r²SCAN predicts that ZnMgO2 (R-3m, No. 166) (uniaxial strain ∥ [0001]: +2.4%) has an electron effective mass of 0.28 mₑ. LDA predicts that K2S2O4ClF (Pm, No. 6) (uniaxial strain ∥ [100]: -1%) has a calculated min. direct gap of 1.734 eV.